Computed values

crystal & space group & system & theory & result \\
\hline
WN & #186 & substitutional Ti impurity at the W site, 5.56% Ti substitution & PBEsol & density of states within about 0.4 eV of the Fermi level 0.662 states/eV per atom \\
Ga₂AlP₂As & #8 & - & HSE06@PBE & computed widest gap near the Fermi level 2.233 eV; computed gap between filled and empty levels 2.233 eV \\
chalcopyrite MgSiN₂ & - & neutral Mg on the Si site, supercell of 32 atoms & PBEsol & mean outward shift of the defect site's first shell of neighbours 0.256 Å; largest shift of a host atom 0.265 Å \\
Ca2Sn & Pnma & (001) surface, 19.2 Å film & PBE & mean distance to the nearest neighbour 3.218 Å; distance between the film's outermost nuclei 18.19 Å; shortest distance between two atoms 3.098 Å \\